DFT results

Compound & Case & Method & Remark & Result \\
\hline
the reaction CH3CH* → CH3C* + H* on Al/Rh-terminated RhAl(110) & - & harmonic transition-state theory on RPBE//rev-vdW-DF2 & - & log10 of the forward rate coefficient in s⁻¹ at 200 °C 7.4; log10 of the forward rate coefficient in s⁻¹ at 300 °C 8.4; log10 of the forward rate coefficient in s⁻¹ at 400 °C 9.2; base-10 logarithm of the per-site reverse rate constant in s⁻¹ at 300 °C and unit coverages 5.1 \\
elementary reaction Ta(NH$_2$)F$_5$* + H* → Ta(NH$_2$)F$_4$* + HF* on ε-TaN(10-11) with N termination & - & harmonic transition-state theory on RPBE//rev-vdW-DF2 & a bond is so stretched that an adsorbate may be little more than its pieces; freeing the products takes more than this barrier; the barrier may be far too high, as the path may not begin at the reactant's lowest pose; the path may not begin at the reactant's pose; only an estimate, as no saddle converged; a reactant or product has no intact minimum & base-10 logarithm of the per-site forward rate constant in s⁻¹ at 200 °C and unit coverages 0.0; base-10 logarithm of the per-site forward rate constant in s⁻¹ at 300 °C and unit coverages 2.2; base-10 logarithm of the per-site forward rate constant in s⁻¹ at 400 °C and unit coverages 3.8 \\
the reaction SiI3CH2CHCH2* → CH2CHCH2* + SiI3* on Ni-terminated δ-Ni2Si(100) (axes b < a < c) & - & harmonic transition-state theory on rev-vdW-DF2 & this method missed its lab check on barriers; only an estimate, as no saddle converged & log10 of the forward rate coefficient in s⁻¹ at 200 °C 9.6; log10 of the forward rate coefficient in s⁻¹ at 300 °C 10.3; log10 of the forward rate coefficient in s⁻¹ at 400 °C 10.8; base-10 logarithm of the per-site reverse rate constant in s⁻¹ at 300 °C and unit coverages -1.7; log10 γ at 300 °C, γ = reaction probability per gas-surface collision 0.0 \\
reaction Ir(C2H4)2(Cp)* + H* → Ir(C2H4)2* + CpH* on Al/Ir-terminated IrAl(110) & - & harmonic transition-state theory on RPBE//rev-vdW-DF2 & DFT didn't follow the whole path & base-10 logarithm of the per-site forward rate constant in s⁻¹ at 200 °C and unit coverages -8.2; base-10 logarithm of the per-site forward rate constant in s⁻¹ at 300 °C and unit coverages -5.0; base-10 logarithm of the per-site forward rate constant in s⁻¹ at 400 °C and unit coverages -2.8; base-10 logarithm of the per-site reverse rate constant in s⁻¹ at 300 °C and unit coverages -14.3 \\
C$_6$H$_6$* + O* → cyclo[CCHCHCHCHCH]* + OH* on the Mo(110) surface & - & harmonic transition-state theory on RPBE//rev-vdW-DF2 & - & base-10 logarithm of the per-site forward rate constant in s⁻¹ at 200 °C and unit coverages -3.0; base-10 logarithm of the per-site forward rate constant in s⁻¹ at 300 °C and unit coverages -0.3; base-10 logarithm of the per-site forward rate constant in s⁻¹ at 400 °C and unit coverages 1.7; base-10 logarithm of the per-site reverse rate constant in s⁻¹ at 300 °C and unit coverages 11.6 \\
Al(CH$_3$CH(CH$_2$)CH$_3$)3Cl* → Al(CH$_3$CH(CH$_2$)CH$_3$)2Cl* + CH$_3$CH(CH$_2$)CH$_3$* on the Al/Ni-terminated NiAl(110) surface & - & harmonic transition-state theory on rev-vdW-DF2 & this method missed its lab check on barriers; only an estimate, as no saddle converged & log10 of the forward rate coefficient in s⁻¹ at 200 °C 8.4; log10 of the forward rate coefficient in s⁻¹ at 300 °C 9.2; log10 of the forward rate coefficient in s⁻¹ at 400 °C 9.7; base-10 logarithm of the per-site reverse rate constant in s⁻¹ at 300 °C and unit coverages 3.3 \\
elementary step CH$_3$N(C)CH$_2$CNCH$_3$* + * → CH$_3$N(C)CH$_2$CNCH$_2$* + H* on Co(0001) & - & harmonic transition-state theory on r2SCAN+rVV10//rev-vdW-DF2 & the same calculation in rev-vdW-DF2 missed its lab check on barriers; its magnetic state may differ from rev-vdW-DF2's & log10 of the forward rate coefficient in s⁻¹ at 200 °C -0.1; log10 of the forward rate coefficient in s⁻¹ at 300 °C 2.2; log10 of the forward rate coefficient in s⁻¹ at 400 °C 3.7; base-10 logarithm of the per-site reverse rate constant in s⁻¹ at 300 °C and unit coverages 8.2 \\
splitting of chemisorbed SiBrI$_3$ into adsorbed SiI$_3$ and a bromine adatom on Si-terminated WSi$_2$(112) with the tetragonal structure & - & harmonic transition-state theory on rev-vdW-DF2 & this method missed its lab check on barriers; an adsorbate has partly split; the barrier may be far too high, as the path may not begin at the reactant's lowest pose; the saddle is mainly another motion than the bond's breaking; further bonds break past the saddle & log10 of the forward rate coefficient in s⁻¹ at 200 °C 2.3; log10 of the forward rate coefficient in s⁻¹ at 300 °C 4.0; log10 of the forward rate coefficient in s⁻¹ at 400 °C 5.2 \\
the reaction MoCp2* + H* → Mo(Cp)* + CpH* on Si-terminated tetragonal MoSi2(112) & - & harmonic transition-state theory on RPBE//rev-vdW-DF2 & the surface itself rearranges; the saddle is only one stage's, and another may be higher; DFT didn't follow the whole path & base-10 logarithm of the per-site forward rate constant in s⁻¹ at 200 °C and unit coverages -1.3; base-10 logarithm of the per-site forward rate constant in s⁻¹ at 300 °C and unit coverages 1.1; base-10 logarithm of the per-site forward rate constant in s⁻¹ at 400 °C and unit coverages 2.8; base-10 logarithm of the per-site reverse rate constant in s⁻¹ at 300 °C and unit coverages -17.2 \\
elementary step CH$_3$C(O)C(CH)CH$_2$* + * → CH$_2$C(CH)C(CH$_2$)O* + H* on Ru(10-11) & - & harmonic transition-state theory on RPBE//rev-vdW-DF2 & - & log10 of the forward rate coefficient in s⁻¹ at 200 °C 7.1; log10 of the forward rate coefficient in s⁻¹ at 300 °C 8.1; log10 of the forward rate coefficient in s⁻¹ at 400 °C 8.8; base-10 logarithm of the per-site reverse rate constant in s⁻¹ at 300 °C and unit coverages 6.3 \\
reaction Co(tmeda)Cl2* → Co(CH3N(CH3)CH2CHN(CH3)CH3)Cl2* + H* on Si-terminated CoSi2(111) & tmeda: tetramethylethylenediamine & harmonic transition-state theory on rev-vdW-DF2 & this method missed its lab check on barriers; the path may rise further; the barrier may be too low, as DFT didn't follow the whole path; only an estimate, as no saddle converged & log10 of the forward rate coefficient in s⁻¹ at 200 °C -4.4; log10 of the forward rate coefficient in s⁻¹ at 300 °C -1.8; log10 of the forward rate coefficient in s⁻¹ at 400 °C 0.1; log10 γ at 300 °C, γ = reaction probability per gas-surface collision -2.8 \\
dissociation of adsorbed Al(CH$_3$)Br into adsorbed AlBr and CH$_3$ on the Al-terminated Al$_3$Ta(110) surface & - & harmonic transition-state theory on rev-vdW-DF2 & this method missed its lab check on barriers; the saddle has no imaginary mode on a rigid slab & log10 of the forward rate coefficient in s⁻¹ at 200 °C 4.8; log10 of the forward rate coefficient in s⁻¹ at 300 °C 6.2; log10 of the forward rate coefficient in s⁻¹ at 400 °C 7.1 \\